Calculated properties

| crystal | space group | system | functional | RPBE reaction energy for formation from the competing phases [meV/atom] |
|---|---|---|---|---|
| ScNi4Be8 | I4/mmm | compare: mixture | RPBE against the same mixture | 31 |
| DyFe3Co2 | P6/mmm | compare: mixture | RPBE against the same mixture relaxed again | -35 |